Relaxed structures from a DFT study of the aqueous cleavage of the Si-Si bond of SiH3-SiH3 (a cluster model of silicon) by HF2⁻; 1 further explicit water

They can include metastable forms and fragments. Learned potentials proposed many of the starting structures.

The reactants' complex (2 F, 9 H, 1 O and 2 Si atoms, charge -1, singlet), relaxed in B3LYP-D4 in a continuum of water:
14
pbc="F F F"
Si 1.699 -0.273 -0.667
Si -0.372 -1.113 -1.382
F -1.117 1.946 1.611
F -1.476 2.338 -0.629
O -0.225 -0.323 2.589
H 1.568 1.103 -0.125
H 2.28 -1.149 0.383
H 2.644 -0.236 -1.816
H -1.364 -1.108 -0.276
H -0.202 -2.517 -1.847
H -0.906 -0.311 -2.513
H -1.306 2.151 0.405
H -0.571 0.518 2.193
H -0.649 -1.026 2.075

The products' complex (2 F, 9 H, 1 O and 2 Si atoms, charge -1, singlet), relaxed in B3LYP-D4 in a continuum of water:
14
pbc="F F F"
Si -1.052 -0.701 -1.539
Si 1.363 1.746 0.668
F -0.27 -1.957 -0.487
F -1.81 0.521 -2.554
O -0.171 -1.781 2.189
H 0.184 -0.67 -2.366
H -2.131 -1.676 -1.85
H -1.17 0.179 -0.344
H 0.609 2.581 -0.298
H 0.472 1.34 1.783
H 2.498 2.534 1.215
H -0.199 -0.834 2.393
H 1.889 0.54 -0.014
H -0.211 -1.821 1.206

An intermediate (2 F, 9 H, 1 O and 2 Si atoms, charge -1, singlet), relaxed in B3LYP-D4 in a continuum of water:
14
pbc="F F F"
Si -1.557 -0.188 -1.082
Si -1.494 1.032 0.917
F 0.065 -1.351 -0.269
F 4.149 -1.453 -0.044
O 2.162 -0.079 0.156
H -0.539 0.096 -2.126
H -2.718 0.611 -1.692
H -2.199 -1.527 -1.087
H -0.446 0.655 1.904
H -1.309 2.482 0.616
H -2.811 0.919 1.612
H 3.314 -0.884 0.053
H 2.085 0.294 1.048
H 1.298 -0.605 -0.005
